At the r2SCAN+rVV10 level, a cluster of 6 nickel atoms on the tungsten (110) surface with half a monolayer of oxygen ordered (2×1) in threefold hollow sites (lowest flat-lying form) (remark: the flat form isn't level) shows a shortest Ni-Ni distance within the cluster of 2.20 Å, a shortest distance to a surface O atom of 1.87 Å, a net Bader charge on the cluster of 0.06 e, a net Hirshfeld spin moment on the cluster of 3.0 μB and an adhesion energy against the free cluster frozen in this shape (positive if bound) of 10.71 eV.

According to r2SCAN+rVV10, Ni_2 on ML 1T-PtSe$_{2}$ (lowest flat-lying form) has a shortest Ni-Ni distance within the cluster of 2.53 Å, a shortest distance to a surface Se atom of 2.17 Å, a net Bader charge on the cluster of 0.52 e, a net Hirshfeld spin moment on the cluster of 0.0 μB and an adhesion energy against the free cluster frozen in this shape (positive if bound) of 3.79 eV.